Simulation summary

dimerized Ge(100) slab (2×1 reconstruction, one terminal H per dimer atom), band of the symmetric N-C stretch of CH3 bonded to N (mixed with the rock of CH3 bonded to N; one mode per cell) at the reacting site after the step Ge-H* + SiMe3(NMe2) → Ge-NMe2* + SiHMe3, slab model with a cell area of 1.3 nm² by r²SCAN+rVV10 (remark: the product may have lower forms) => band position (harmonic approximation) 951 cm⁻¹, harmonic frequency with H replaced by D 825 cm⁻¹
α-cristobalite SiO₂(101) at a coverage of 4.9 NH₂ nm⁻², band of the Si-N stretch of NH2 bonded to Hf and Si (mixed with the motion of the slab's own bonds; one mode per cell) at the reacting site after the step N-H* + Hf(NEtMe)4 → N-Hf(NEtMe)3* + HNEtMe, slab model with a cell area of 1.6 nm² by r²SCAN+rVV10 (remark: such values missed their lab check in r2SCAN+rVV10; one of several forms of this termination; the product may have lower forms; less sure, as it couples to atoms that were held) => band position (harmonic approximation) 791 cm⁻¹, harmonic frequency with H replaced by D 771 cm⁻¹